Simulation summary

According to hybrid DFT (HSE06), α-sodium amide(001) surface (Na termination above 2 H, from the bulk band edges) has a valence band maximum below the vacuum level of 5.76 eV.
According to hybrid DFT (HSE06), the (110) surface of M-type GdTaO4 (C2/c) (ending in GdO over O, from the bulk band edges) has a valence band maximum below the vacuum level of 6.22 eV.
At the hybrid DFT (HSE06) level, Mg2WO5(001) surface (Cmcm, no. 63) (Mg termination above O, from the bulk band edges) shows a valence band maximum below the vacuum level of 8.10 eV.
According to hybrid DFT (HSE06), the (010) surface of RbLaNb2O7 (Imma) (ending in half a plane of Rb over O, from the bulk band edges) has a valence band maximum below the vacuum level of 5.52 eV.
According to r2SCAN+rVV10, C14H14Cl2N4Zn(10-1) surface (P2_1, no. 4) (H termination above H, from the bulk band edges) has a valence band maximum below the vacuum level of 6.31 eV.
At the hybrid DFT (HSE06) level, silver indium sulfide(10-11) surface (R-3m, no. 166) (a half layer of Ag termination above S, from the bulk band edges) shows a valence band maximum below the vacuum level of 6.08 eV.
At the DFT (r2SCAN) level, the (10-10) surface of La3CoAlS7 (P63) (ending in S over 2 Co, from the bulk band edges) shows a valence band maximum below the vacuum level of 6.20 eV.
At the DFT (r2SCAN) level, the (010) surface of BiSc2IrO8 (Cmmm) (ending in 2 O over BiSc2IrO4, from the bulk band edges) shows a valence band maximum below the vacuum level of 6.81 eV.
According to r2SCAN+rVV10, the (110) surface of In7AlP8 (F-43m) (ending in In3AlP4 over P, from the bulk band edges) has a valence band maximum below the vacuum level of 5.50 eV.
According to hybrid DFT (HSE06), the (10-11) surface of Sr14Al8Ge3 (R-3) (ending in SrAl (out of Sr3Al2) over Al, from the bulk band edges) has a valence band maximum below the vacuum level of 2.94 eV.
According to hybrid DFT (HSE06), heterosite ferric phosphate(110) surface (a half layer of O termination above Fe, a half layer of O and P, from the bulk band edges) has a valence band maximum below the vacuum level of 9.36 eV.
At the DFT (r2SCAN) level, La3CuO2S3(101) surface (Pnma, no. 62) (S termination above La and S, from the bulk band edges) shows a valence band maximum below the vacuum level of 4.48 eV.